DFT results

We ran r2SCAN on MgAlB4 (P6/mmm, No. 191) and found that its mean atomic volume is 9 Å³ per atom.
We ran r2SCAN on Zr3TiCu2 (P4/mmm, No. 123) and found that its Zr 4d partial density of states at the Fermi level per eV per Zr atom is 1.14, its Ti 3d partial density of states at the Fermi level per eV per Ti atom is 1.11 and its Cu 3d partial density of states at the Fermi level per eV per Cu atom is 0.14.